r2SCAN gives an In atom (neighbours O at 2.06, 2.12, 2.16, 2.18 and 2.24 Å; nearest metal Zn at 2.92 Å; 4.49 Å from the defect) at interstitial H (charge 0; as a hydroxyl; nearest metals Ga at 2.1 Å, Ga at 2.4 Å, Zn at 2.4 Å, Ga at 2.6 Å and Ga at 3.3 Å) in amorphous oxide with a metal composition of In:Ga:Zn = 1:4:1 (remark: not checked against measurements; a learned potential made the glass; it may ionize in a larger cell; this method's Ga and In couplings were 30 to 70% too small in two measured radicals; the isotropic part lacks core polarization; this form is never the stable one in HSE06) an A_iso(¹¹⁵In) of 58.8 MHz, a principal ¹¹⁵In hyperfine coupling constant of least magnitude of 58.5 MHz, an intermediate-magnitude principal value of the ¹¹⁵In hyperfine tensor of 58.9 MHz and a largest-magnitude principal value of the ¹¹⁵In hyperfine tensor of 59.2 MHz.

r2SCAN gives the metal with the most spin at an O vacancy (charge +1) in a-InGaZnO4 obtained at a quenching rate of 3 K ps⁻¹ (remark: not checked against measurements; a learned potential made the glass; this method's Ga and In couplings were 30 to 70% too small in two measured radicals; the isotropic part lacks core polarization; such forms are almost never the stable ones; most sites may ionize in a larger cell) an isotropic ¹¹⁵In hyperfine coupling (mean over 11 sites where that is In) of 3354 MHz, a lowest ¹¹⁵In Fermi contact hyperfine coupling over 11 sites where the metal in question is In of 1416 MHz, a maximum ¹¹⁵In a_iso across the 11 sites where that metal is indium of 6299 MHz, a scatter (1σ) of the isotropic ¹¹⁵In hyperfine coupling (over 11 sites where that is In) of 1417 MHz, an isotropic ¹¹⁵In hyperfine coupling (mean over the 4 sites where it's bonded to 4 O) of 3533 MHz and an isotropic ¹¹⁵In hyperfine coupling (mean over the 6 sites where it's bonded to 5 O) of 2744 MHz.

HSE06 on r²SCAN geometries predicts that an In atom (neighbours O at 2.07, 2.09, 2.14, 2.24 and 2.28 Å; nearest metal In at 3.23 Å; 2.23 Å from the defect) at an O vacancy holding one H (charge 0; as H on metal; the missing O was bonded to 1 In, 1 Ga and 2 Zn; nearest metals In at 1.7 Å, In at 2.2 Å, In at 2.3 Å, Zn at 2.9 Å and Ga at 3.4 Å) in amorphous oxide with a metal composition of In:Ga:Zn = 4:2:3 (remark: not checked against measurements; a learned potential made the glass; this method's Ga and In couplings were 30 to 70% too small in two measured radicals; the isotropic part lacks core polarization; this form is never the stable one in HSE06) has an A_iso(¹¹⁵In) of 64.1 MHz, a principal ¹¹⁵In hyperfine coupling constant of least magnitude of 51.6 MHz, an intermediate-magnitude principal value of the ¹¹⁵In hyperfine tensor of 53.6 MHz and a largest-magnitude principal value of the ¹¹⁵In hyperfine tensor of 87.1 MHz.

HSE06 on r²SCAN geometries predicts that an In atom (neighbours O at 2.10, 2.15, 2.16, 2.16 and 2.19 Å; nearest metal In at 2.93 Å; 2.15 Å from the defect) at an O vacancy (charge +1; the missing O was bonded to 4 In; nearest metals In at 1.9 Å, In at 2.1 Å, In at 2.4 Å, In at 2.9 Å and In at 3.7 Å) in a-In-Zn-O (cation ratio In:Zn = 5:1) (remark: not checked against measurements; a learned potential made the glass; it may ionize in a larger cell; this method's Ga and In couplings were 30 to 70% too small in two measured radicals; the isotropic part lacks core polarization; this form is never the stable one in HSE06) has an A_iso(¹¹⁵In) of 536 MHz, a principal ¹¹⁵In hyperfine coupling constant of least magnitude of 507 MHz, an intermediate-magnitude principal value of the ¹¹⁵In hyperfine tensor of 510 MHz and a largest-magnitude principal value of the ¹¹⁵In hyperfine tensor of 591 MHz.

HSE06 on r²SCAN geometries predicts that an In atom (neighbours O at 2.07, 2.08, 2.12, 2.14 and 2.18 Å; nearest metal Zn at 2.87 Å; 5.19 Å from the defect) at an O vacancy holding one H (charge 0; as H on metal; the missing O was bonded to 1 In and 2 Ga; nearest metals Ga at 1.9 Å, In at 2.6 Å, Ga at 2.7 Å, In at 3.0 Å and In at 3.6 Å) in amorphous oxide with a metal composition of In:Ga:Zn = 1:2:1 (remark: not checked against measurements; a learned potential made the glass; this method's Ga and In couplings were 30 to 70% too small in two measured radicals; the isotropic part lacks core polarization; this form is never the stable one in HSE06) has an A_iso(¹¹⁵In) of 44.1 MHz, a principal ¹¹⁵In hyperfine coupling constant of least magnitude of 38.1 MHz, an intermediate-magnitude principal value of the ¹¹⁵In hyperfine tensor of 39.3 MHz and a largest-magnitude principal value of the ¹¹⁵In hyperfine tensor of 55.0 MHz.

LAK on r²SCAN geometries gives an In atom (neighbours O at 2.01, 2.04, 2.06 and 2.16 Å; nearest metal Ga at 3.13 Å; 2.31 Å from the defect) at an O vacancy (charge +1; the missing O was bonded to 2 In and 1 Ga; nearest metals In at 1.7 Å, Ga at 2.0 Å, In at 2.3 Å, In at 3.0 Å and In at 3.4 Å) in amorphous oxide with a metal composition of In:Ga:Zn = 3:1:1 (remark: not checked against measurements; a learned potential made the glass; it may ionize in a larger cell; the isotropic part lacks core polarization; this form is never the stable one in HSE06) an A_iso(¹¹⁵In) of 153 MHz, a principal ¹¹⁵In hyperfine coupling constant of least magnitude of 141 MHz, an intermediate-magnitude principal value of the ¹¹⁵In hyperfine tensor of 143 MHz and a largest-magnitude principal value of the ¹¹⁵In hyperfine tensor of 176 MHz.

LAK on r²SCAN geometries predicts that an In atom (neighbours O at 2.08, 2.13, 2.25 and 2.35 Å; nearest metal Zn at 3.19 Å; 2.1 Å from the defect) with the most spin in its sphere at an O vacancy (charge +1; the missing O was bonded to 3 In; nearest metals In at 2.1 Å, In at 2.2 Å, In at 2.6 Å, In at 3.3 Å and Zn at 3.5 Å) in amorphous oxide with a metal composition of In:Ga:Zn = 2:1:2 (remark: not checked against measurements; a learned potential made the glass; the isotropic part lacks core polarization; this form is never the stable one in HSE06) has an A_iso(¹¹⁵In) of 3097 MHz, a principal ¹¹⁵In hyperfine coupling constant of least magnitude of 3007 MHz, an intermediate-magnitude principal value of the ¹¹⁵In hyperfine tensor of 3008 MHz and a largest-magnitude principal value of the ¹¹⁵In hyperfine tensor of 3276 MHz.

LAK on r²SCAN geometries gives an In atom (neighbours O at 2.08, 2.08, 2.09 and 2.16 Å; nearest metal In at 3.17 Å; 2.12 Å from the defect) at an O vacancy (charge +1; the missing O was bonded to 3 In; nearest metals In at 1.9 Å, In at 2.1 Å, In at 2.2 Å, Zn at 3.5 Å and Zn at 3.6 Å) in a-In-Zn-O (cation ratio In:Zn = 2:1) (remark: not checked against measurements; a learned potential made the glass; the structure isn't a minimum in HSE06; it may ionize in a larger cell; the isotropic part lacks core polarization; this form is never the stable one in HSE06) an A_iso(¹¹⁵In) of 441 MHz, a principal ¹¹⁵In hyperfine coupling constant of least magnitude of 422 MHz, an intermediate-magnitude principal value of the ¹¹⁵In hyperfine tensor of 423 MHz and a largest-magnitude principal value of the ¹¹⁵In hyperfine tensor of 479 MHz.

LAK on r²SCAN geometries predicts that an In atom (neighbours O at 2.09, 2.09, 2.13, 2.13 and 2.38 Å; nearest metal Ga at 3.03 Å; 2.26 Å from the defect) at an O vacancy (charge +1; the missing O was bonded to 3 In and 1 Ga; nearest metals In at 1.9 Å, In at 2.3 Å, In at 2.5 Å, Ga at 2.8 Å and In at 3.8 Å) in amorphous oxide with a metal composition of In:Ga:Zn = 3:2:1 (remark: not checked against measurements; a learned potential made the glass; it may ionize in a larger cell; the isotropic part lacks core polarization; this form is never the stable one in HSE06) has an A_iso(¹¹⁵In) of 489 MHz, a principal ¹¹⁵In hyperfine coupling constant of least magnitude of 470 MHz, an intermediate-magnitude principal value of the ¹¹⁵In hyperfine tensor of 471 MHz and a largest-magnitude principal value of the ¹¹⁵In hyperfine tensor of 525 MHz.

HSE06 on r²SCAN geometries predicts that an In atom (neighbours O at 2.10, 2.15, 2.16, 2.17 and 2.23 Å; nearest metal In at 3.23 Å; 5.01 Å from the defect) at interstitial H (charge 0; as a hydroxyl; nearest metals Ga at 2.4 Å, Ga at 2.6 Å, In at 2.7 Å, In at 2.8 Å and Ga at 2.8 Å) in a-In-Ga-O (cation ratio In:Ga = 1:1) (remark: not checked against measurements; a learned potential made the glass; this method's Ga and In couplings were 30 to 70% too small in two measured radicals; the isotropic part lacks core polarization; this form is never the stable one in HSE06) has an A_iso(¹¹⁵In) of 64.2 MHz, a principal ¹¹⁵In hyperfine coupling constant of least magnitude of 63.4 MHz, an intermediate-magnitude principal value of the ¹¹⁵In hyperfine tensor of 63.9 MHz and a largest-magnitude principal value of the ¹¹⁵In hyperfine tensor of 65.4 MHz.

LAK on r²SCAN geometries predicts that an In atom (neighbours O at 2.09, 2.12, 2.16, 2.22 and 2.58 Å; nearest metal Zn at 3.00 Å; 2.09 Å from the defect) with the most spin in its sphere at an O vacancy (charge +1; the missing O was bonded to 3 In and 1 Zn; nearest metals Zn at 1.8 Å, In at 2.1 Å, In at 2.1 Å, In at 2.9 Å and In at 3.1 Å) in amorphous In-Zn oxide (In:Zn = 1:1) (remark: not checked against measurements; a learned potential made the glass; it may ionize in a larger cell; the isotropic part lacks core polarization; this form is never the stable one in HSE06) has an A_iso(¹¹⁵In) of 1429 MHz, a principal ¹¹⁵In hyperfine coupling constant of least magnitude of 1374 MHz, an intermediate-magnitude principal value of the ¹¹⁵In hyperfine tensor of 1379 MHz and a largest-magnitude principal value of the ¹¹⁵In hyperfine tensor of 1535 MHz.

LAK on r²SCAN geometries predicts that an In atom (neighbours O at 2.07, 2.13, 2.16, 2.29, 2.34, 2.35 and 2.63 Å; nearest metal In at 3.20 Å; 5.88 Å from the defect) at an O vacancy (charge +1; the missing O was bonded to 2 In, 1 Ga and 1 Zn; nearest metals Zn at 1.6 Å, In at 1.9 Å, In at 2.4 Å, Ga at 2.6 Å and Ga at 3.7 Å) in amorphous oxide with a metal composition of In:Ga:Zn = 2:3:1 (remark: not checked against measurements; a learned potential made the glass; it may ionize in a larger cell; the isotropic part lacks core polarization; this form is never the stable one in HSE06) has an A_iso(¹¹⁵In) of 62.8 MHz, a principal ¹¹⁵In hyperfine coupling constant of least magnitude of 61.8 MHz, an intermediate-magnitude principal value of the ¹¹⁵In hyperfine tensor of 61.8 MHz and a largest-magnitude principal value of the ¹¹⁵In hyperfine tensor of 64.8 MHz.

HSE06 on r²SCAN geometries predicts that an In atom (neighbours O at 2.08, 2.13 and 2.13 Å; nearest metal Zn at 2.78 Å; 2.13 Å from the defect) with the most spin in its sphere at an O vacancy holding one H (charge 0; as H on metal; the missing O was bonded to 2 In and 2 Zn; nearest metals Zn at 2.0 Å, In at 2.1 Å, In at 2.4 Å, Zn at 3.0 Å and Zn at 3.1 Å) in a-In-Zn-O (cation ratio In:Zn = 1:3) (remark: not checked against measurements; a learned potential made the glass; this method's Ga and In couplings were 30 to 70% too small in two measured radicals; the isotropic part lacks core polarization; this form is never the stable one in HSE06) has an A_iso(¹¹⁵In) of 4742 MHz, a principal ¹¹⁵In hyperfine coupling constant of least magnitude of 4634 MHz, an intermediate-magnitude principal value of the ¹¹⁵In hyperfine tensor of 4640 MHz and a largest-magnitude principal value of the ¹¹⁵In hyperfine tensor of 4953 MHz.

LAK on r²SCAN geometries predicts that an In atom (neighbours O at 2.03, 2.11, 2.14, 2.19 and 2.41 Å; nearest metal Ga at 3.18 Å; 4.86 Å from the defect) at an O vacancy (charge +1; the missing O was bonded to 2 Ga and 2 Zn; nearest metals Ga at 1.8 Å, Zn at 2.2 Å, Zn at 2.4 Å, Ga at 3.0 Å and Zn at 3.1 Å) in amorphous oxide with a metal composition of In:Ga:Zn = 1:3:6 (remark: not checked against measurements; a learned potential made the glass; it may ionize in a larger cell; the isotropic part lacks core polarization; this form is never the stable one in HSE06) has an A_iso(¹¹⁵In) of 141 MHz, a principal ¹¹⁵In hyperfine coupling constant of least magnitude of 138 MHz, an intermediate-magnitude principal value of the ¹¹⁵In hyperfine tensor of 138 MHz and a largest-magnitude principal value of the ¹¹⁵In hyperfine tensor of 145 MHz.

LAK on r²SCAN geometries predicts that an In atom (neighbours O at 2.09, 2.12, 2.16, 2.19 and 2.29 Å; nearest metal Ga at 3.05 Å; 5.21 Å from the defect) at an O vacancy holding one H (charge 0; as H on metal; the missing O was bonded to 3 Ga; nearest metals Ga at 1.8 Å, Ga at 2.0 Å, Ga at 2.7 Å, Ga at 3.1 Å and Ga at 3.4 Å) in a-In-Ga-O (cation ratio In:Ga = 1:5) (remark: not checked against measurements; a learned potential made the glass; the isotropic part lacks core polarization; this form is never the stable one in HSE06) has an A_iso(¹¹⁵In) of 54.8 MHz, a principal ¹¹⁵In hyperfine coupling constant of least magnitude of 54.0 MHz, an intermediate-magnitude principal value of the ¹¹⁵In hyperfine tensor of 54.2 MHz and a largest-magnitude principal value of the ¹¹⁵In hyperfine tensor of 56.2 MHz.

r2SCAN predicts that an In atom (neighbours O at 2.04, 2.05, 2.07 and 2.14 Å; nearest metal In at 3.38 Å; 2.38 Å from the defect) at an O vacancy (charge +1; the missing O was bonded to 4 In; nearest metals In at 2.0 Å, In at 2.3 Å, In at 2.4 Å, In at 2.8 Å and In at 4.0 Å) in In2O3 in the amorphous state (remark: not checked against measurements; a learned potential made the glass; it may ionize in a larger cell; this method's Ga and In couplings were 30 to 70% too small in two measured radicals; the isotropic part lacks core polarization; this form is never the stable one in HSE06) has an A_iso(¹¹⁵In) of 100 MHz, a principal ¹¹⁵In hyperfine coupling constant of least magnitude of 94.0 MHz, an intermediate-magnitude principal value of the ¹¹⁵In hyperfine tensor of 96.0 MHz and a largest-magnitude principal value of the ¹¹⁵In hyperfine tensor of 109 MHz.

LAK on r²SCAN geometries predicts that an In atom (neighbours O at 2.08, 2.09, 2.18, 2.27, 2.27 and 2.27 Å; H at 2.35 Å; nearest metal In at 3.16 Å; 2.35 Å from the defect) at interstitial H (charge 0; as H on metal; nearest metals In at 2.3 Å, Ga at 2.3 Å, In at 2.4 Å, Ga at 2.4 Å and Ga at 2.9 Å) in amorphous oxide with a metal composition of In:Ga:Zn = 2:2:1 (remark: a learned potential made the glass; the isotropic part lacks core polarization; this form is never the stable one in HSE06) has an A_iso(¹¹⁵In) of -119 MHz, a principal ¹¹⁵In hyperfine coupling constant of least magnitude of -116 MHz, an intermediate-magnitude principal value of the ¹¹⁵In hyperfine tensor of -119 MHz and a largest-magnitude principal value of the ¹¹⁵In hyperfine tensor of -121 MHz.

LAK on r²SCAN geometries predicts that an In atom (neighbours O at 2.10, 2.17, 2.21, 2.23, 2.28 and 2.31 Å; H at 2.30 Å; nearest metal Zn at 3.03 Å; 2.3 Å from the defect) at interstitial H (charge 0; as H on metal; nearest metals Zn at 1.7 Å, Zn at 1.8 Å, In at 2.3 Å, In at 2.7 Å and Zn at 3.5 Å) in a-In-Zn-O (cation ratio In:Zn = 1:2) (remark: a learned potential made the glass; the isotropic part lacks core polarization; this form is never the stable one in HSE06) has an A_iso(¹¹⁵In) of -79.0 MHz, a principal ¹¹⁵In hyperfine coupling constant of least magnitude of -75.0 MHz, an intermediate-magnitude principal value of the ¹¹⁵In hyperfine tensor of -81.0 MHz and a largest-magnitude principal value of the ¹¹⁵In hyperfine tensor of -83.0 MHz.

r2SCAN predicts that an In atom (neighbours O at 1.99, 2.07, 2.13 and 2.27 Å; nearest metal Ga at 3.00 Å; 2.29 Å from the defect) at an O vacancy (charge +1; the missing O was bonded to 4 In; nearest metals In at 2.2 Å, In at 2.3 Å, In at 2.3 Å, Ga at 3.3 Å and Ga at 3.6 Å) in a-In-Ga-O (cation ratio In:Ga = 1:2) (remark: not checked against measurements; a learned potential made the glass; it may ionize in a larger cell; this method's Ga and In couplings were 30 to 70% too small in two measured radicals; the isotropic part lacks core polarization; this form is never the stable one in HSE06) has an A_iso(¹¹⁵In) of 1249 MHz, a principal ¹¹⁵In hyperfine coupling constant of least magnitude of 1218 MHz, an intermediate-magnitude principal value of the ¹¹⁵In hyperfine tensor of 1224 MHz and a largest-magnitude principal value of the ¹¹⁵In hyperfine tensor of 1306 MHz.

r2SCAN gives an In atom (neighbours O at 2.06, 2.14, 2.15, 2.16 and 2.36 Å; nearest metal Zn at 2.99 Å; 5.03 Å from the defect) at an O vacancy (charge +1; the missing O was bonded to 4 Zn; nearest metals Zn at 1.9 Å, Zn at 2.1 Å, Zn at 2.3 Å, Zn at 3.1 Å and In at 3.5 Å) in amorphous oxide with a metal composition of In:Ga:Zn = 1:1:4 (remark: not checked against measurements; a learned potential made the glass; this method's Ga and In couplings were 30 to 70% too small in two measured radicals; the isotropic part lacks core polarization; this form is never the stable one in HSE06) an A_iso(¹¹⁵In) of 63.1 MHz, a principal ¹¹⁵In hyperfine coupling constant of least magnitude of 61.8 MHz, an intermediate-magnitude principal value of the ¹¹⁵In hyperfine tensor of 62.1 MHz and a largest-magnitude principal value of the ¹¹⁵In hyperfine tensor of 65.2 MHz.

r2SCAN predicts that an In atom (neighbours O at 2.11, 2.13, 2.15, 2.20 and 2.34 Å; nearest metal Ga at 2.96 Å; 2.34 Å from the defect) at an O vacancy (charge +1; the missing O was bonded to 4 In; nearest metals In at 1.9 Å, In at 2.3 Å, In at 2.5 Å, In at 2.7 Å and In at 3.6 Å) in amorphous oxide with a metal composition of In:Ga:Zn = 2:1:1 (remark: not checked against measurements; a learned potential made the glass; this method's Ga and In couplings were 30 to 70% too small in two measured radicals; the isotropic part lacks core polarization; this form is never the stable one in HSE06) has an A_iso(¹¹⁵In) of 320 MHz, a principal ¹¹⁵In hyperfine coupling constant of least magnitude of 300 MHz, an intermediate-magnitude principal value of the ¹¹⁵In hyperfine tensor of 303 MHz and a largest-magnitude principal value of the ¹¹⁵In hyperfine tensor of 358 MHz.

LAK on r²SCAN geometries gives the metal with the most spin at an O vacancy (charge +1) in amorphous oxide with a metal composition of In:Ga:Zn = 5:1:6 (remark: not checked against measurements; a learned potential made the glass; the isotropic part lacks core polarization; such forms are almost never the stable ones; most sites may ionize in a larger cell) an isotropic ¹¹⁵In hyperfine coupling (mean over 10 sites where that is In) of 2827 MHz, a lowest ¹¹⁵In Fermi contact hyperfine coupling over 10 sites where the metal in question is In of 1300 MHz, a maximum ¹¹⁵In a_iso across the 10 sites where that metal is indium of 4748 MHz, a scatter (1σ) of the isotropic ¹¹⁵In hyperfine coupling (over 10 sites where that is In) of 1082 MHz, an isotropic ¹¹⁵In hyperfine coupling (mean over the 3 sites where it's bonded to 3 O) of 3927 MHz and an isotropic ¹¹⁵In hyperfine coupling (mean over the 6 sites where it's bonded to 4 O) of 2259 MHz.

r2SCAN gives an In atom (neighbours O at 2.13, 2.15, 2.17, 2.18, 2.19 and 2.22 Å; nearest metal Zn at 2.86 Å; 4.42 Å from the defect) at interstitial H (charge 0; as H on metal; nearest metals Zn at 1.8 Å, In at 2.0 Å, Zn at 2.8 Å, Zn at 2.9 Å and Zn at 3.0 Å) in a-In-Zn-O (cation ratio In:Zn = 1:5) (remark: a learned potential made the glass; the structure isn't a minimum in HSE06; this method's Ga and In couplings were 30 to 70% too small in two measured radicals; the isotropic part lacks core polarization; this form is never the stable one in HSE06) an A_iso(¹¹⁵In) of -24.5 MHz, a principal ¹¹⁵In hyperfine coupling constant of least magnitude of -21.8 MHz, an intermediate-magnitude principal value of the ¹¹⁵In hyperfine tensor of -25.8 MHz and a largest-magnitude principal value of the ¹¹⁵In hyperfine tensor of -26.1 MHz.

LAK on r²SCAN geometries gives an In atom (neighbours O at 2.01, 2.05, 2.10 and 2.18 Å; nearest metal In at 3.25 Å; 2.27 Å from the defect) at an O vacancy (charge +1; the missing O was bonded to 4 In; nearest metals In at 2.2 Å, In at 2.3 Å, In at 2.3 Å, In at 2.4 Å and In at 3.6 Å) in amorphous In-Ga oxide (In:Ga = 3:1) (remark: not checked against measurements; a learned potential made the glass; it may ionize in a larger cell; the isotropic part lacks core polarization; this form is never the stable one in HSE06) an A_iso(¹¹⁵In) of 371 MHz, a principal ¹¹⁵In hyperfine coupling constant of least magnitude of 347 MHz, an intermediate-magnitude principal value of the ¹¹⁵In hyperfine tensor of 351 MHz and a largest-magnitude principal value of the ¹¹⁵In hyperfine tensor of 415 MHz.